{"compound": "(Mg, Ti) co-doped layered hexagonal AlN with 8.33% Mg and 8.33% Ti on the cation sites, layers held flat", "system": "Al40Mg4Ti4N48 SQS supercell, one configuration, coherent with wurtzite (0001) at -3% biaxial strain", "method": "DFT (LDA)", "remark": "the same calculation in HSE06 missed its lab check", "calculated band gap E_g (counting any defect levels) [eV]": 1.13}
{"compound": "beta-silicon nitride", "system": "C-C pair (CN–CN), charge -1, spin 1/2, on the N site with 3 Si at a mean 1.73 Å and the N site with 3 Si at a mean 1.73 Å, about C3h symmetry, nucleus: N with 3 Si at 1.70 to 1.74 Å, 2.89 Å from the atom with the most spin, mean of 3 alike", "method": "DD-PBE0 on HSE06 geometries", "remark": "this charge is never the stable one", "¹⁴N isotropic hyperfine coupling constant [MHz]": -2.43, "dipolar hyperfine coupling T of ¹⁴N (A∥ = A_iso + 2T) [MHz]": 0.35, "quadrupolar coupling constant C_Q for nitrogen-14 [MHz]": -2.19, "net unpaired spin inside the atomic Voronoi polyhedron [electrons]": 0.002}
{"compound": "SiMe3(NMe2) adsorbed on amorphous HfO2 with 6.7 F per nm²", "system": "molecularly adsorbed at 0.84 per nm²", "method": "r²SCAN+rVV10", "remark": "one small patch, and a learned potential made the glass; the surface is metastable, as it has a lower form", "net atoms-in-molecules (Bader) charge on the adsorbate [e]": 0.07, "shift in the local vacuum level above the surface upon adsorption [eV]": -0.88}
{"compound": "atomic Cl adsorbed on Si-terminated tetragonal MoSi2(112) precovered with 3.2 Cl per nm²", "system": "1.24 nm² cell", "method": "optB88-vdW//rev-vdW-DF2", "remark": "the same calculation in rev-vdW-DF2 missed its lab check on clean surfaces", "E_ad (negative = bound) [eV]": -3.52, "coverage-induced change in adsorption energy from the clean surface (positive if weaker) [eV]": 0.25}